Compound, Space group, Method, Result
BiPoO4, "Cc, monoclinic", r2SCAN, mean Bader charge (Bi) 2.04 e; mean Bader charge (Po) 2.70 e; mean Bader charge (O) -1.18 e
CoPt5P, "P4/mmm, tetragonal", r2SCAN, mean Bader charge (Co) 0.84 e; mean Bader charge (Pt) -0.23 e; mean Bader charge (P) 0.33 e
YMn2Se4, "Cmcm, orthorhombic", r2SCAN, mean Bader charge (Y) 1.95 e; mean Bader charge (Mn) 1.21 e; mean Bader charge (Se) -1.09 e
Na2RaAs4, "C2/c, monoclinic", r2SCAN+rVV10, mean Bader charge (Na) 0.83 e; mean Bader charge (Ra) 1.36 e; mean Bader charge (As) -0.76 e